Calculated properties

When the strontium nickel germanide SrNi₂Ge₂ in Fmmm, orthorhombic is calculated with r²SCAN, the density is 6.520 g/cm³, the mean distance to the nearest neighbour is 2.539 Å and the mean distance from Ni to its 4 nearest neighbours is 2.352 Å.

When a neutral vacant Ti site (12-fold site) in titanium arsenide Ti₂As in P31m, trigonal (54-atom cell) is calculated with HSE, the density of states within about 0.4 eV of the Fermi level is 0.504 states/eV per atom.